Calculated properties

With EAM (force field), we obtain for Fe<sub>3</sub>Co<sub>2</sub>Pd<sub>2</sub> (R3m, No. 160) (uniaxial ε_[0001] = -3.6%, ε<sub>⊥</sub> = 0) an energy difference ΔE with respect to the unstrained lattice of 14.79 meV atom⁻¹ and a stress along the uniaxial loading direction (positive for tension) of -10.91 GPa.
Calculations on an isolated sheet of Ga<sub>3</sub>Te<sub>2</sub>Se (+3% in-plane biaxial strain) with LDA yield an energy difference ΔE with respect to the unstrained lattice of 12.94 meV atom⁻¹ and an average in-plane stress (tensile positive) of 1.733 N/m.
Calculations on ordered Sr<sub>0.5</sub>Ca<sub>0.5</sub>TaO<sub>3</sub> (I-42m, No. 121) ((110) biaxial strain, ε = +1.5%) with MACE-MPA-0 (machine-learned potential) yield an energy difference ΔE with respect to the unstrained lattice of 6.875 meV atom⁻¹ and a ⟨σ<sub>∥</sub>⟩ (tension positive) of 5.490 GPa.
Calculations on hexagonal BN ((0001) biaxial strain, ε = -3%) with LDA yield an energy difference ΔE with respect to the unstrained lattice of 62.92 meV atom⁻¹ and a ⟨σ<sub>∥</sub>⟩ (tension positive) of -40.61 GPa.
Calculations on Fe<sub>4</sub>Co<sub>3</sub>Ni (P4/mmm, No. 123) ([110] axis strained uniaxially by +1.5%) with MACE-MPA-0 (machine-learned potential) yield an energy difference ΔE with respect to the unstrained lattice of 0.946 meV atom⁻¹ and a stress along the uniaxial loading direction (positive for tension) of 1.693 GPa.
With PBEsol, we obtain for ordered Ga<sub>0.2</sub>Al<sub>0.8</sub>Sb (Imm2, No. 44) ((010) biaxial strain, ε = -1.5%) an energy difference ΔE with respect to the unstrained lattice of 4.556 meV atom⁻¹ and a ⟨σ<sub>∥</sub>⟩ (tension positive) of -1.660 GPa.
With PBEsol, we obtain for GaN ((0001) biaxial strain, ε = +2%) an energy difference ΔE with respect to the unstrained lattice of 11.63 meV atom⁻¹ and a ⟨σ<sub>∥</sub>⟩ (tension positive) of 8.004 GPa.
Calculations on CoAu<sub>2</sub>Ag (C2/m, No. 12) ([100] axis strained uniaxially by +0.8%) with EAM (force field) yield an energy difference ΔE with respect to the unstrained lattice of 0.392 meV atom⁻¹ and a stress along the uniaxial loading direction (positive for tension) of 1.009 GPa.
Calculations on WMoO6 (P21/m) (-1.5% uniaxial strain along [001]) with MACE-MPA-0 (machine-learned potential) yield an energy difference ΔE with respect to the unstrained lattice of 1.552 meV atom⁻¹ and a stress along the uniaxial loading direction (positive for tension) of -2.232 GPa.
Calculations on InGaMgO<sub>4</sub> (R3m, No. 160) (sheared by +2.4% between the [1-100] and [0001] axes) with LDA yield an energy difference ΔE with respect to the unstrained lattice of 1.431 meV atom⁻¹ and a shearing stress (τ) of 1.689 GPa.
With MACE-MPA-0 (machine-learned potential), we obtain for BaSr<sub>2</sub>Ru<sub>3</sub>O<sub>9</sub> (P4/mmm, No. 123) (+1% biaxial (100) strain at constant perpendicular cell length) an energy difference ΔE with respect to the unstrained lattice of 2.814 meV atom⁻¹ and a ⟨σ<sub>∥</sub>⟩ (tension positive) of 3.409 GPa.
With PBE, we obtain for ordered Ba<sub>0.5</sub>Sr<sub>0.5</sub>TiO<sub>3</sub> (Amm2, No. 38) ((001) biaxial strain, ε = +3%) an energy difference ΔE with respect to the unstrained lattice of 20.60 meV atom⁻¹ and a ⟨σ<sub>∥</sub>⟩ (tension positive) of 8.258 GPa.